- Ba2SnGeO6 [P4/mmm], 2 + 2 superlattice: MACE-MPA-0 (machine-learned potential) atomic volume 13.7 A^3/atom
- Li4ZnFeO4 [P-3m1], 2 + 2 superlattice: PBEsol atomic volume 8.6 A^3/atom